Simulation summary

According to r2SCAN with HSE06's shift, amorphous Se₅₈Ge₂₂As₂₀ (remark: a learned potential made the glass) has a refractive index (1550 nm) of 2.616.
According to r2SCAN+rVV10, amorphous Ta₂O₅–Al₂O₃–ZrO₂ (67.3 mol% Ta₂O₅, 14.5 mol% Al₂O₃, 18.2 mol% ZrO₂) (remark: a learned potential made the glass) has a density (d) of 6.772 g/cm³, a modulus of elasticity in tension of 91.0 GPa, a mean cationic coordination number ⟨CN⟩ of 5.41, an average bond length d_avg of 1.946 Å and a formation energy of -3.10 eV per atom.
At the r2SCAN with HSE06's shift level, amorphous SnO₂–Ga₂O₃–ZnO (40.7 mol% SnO₂, 19.8 mol% Ga₂O₃, 39.5 mol% ZnO) (remark: a learned potential made the glass) shows a refractive index (633 nm) of 2.012.
According to r2SCAN, amorphous SiO₂–La₂O₃–CaO–P₂O₅ (77.1 mol% SiO₂, 6.7 mol% La₂O₃, 11.2 mol% CaO, 5 mol% P₂O₅) (remark: a learned potential made the glass) has a static k value of 6.80.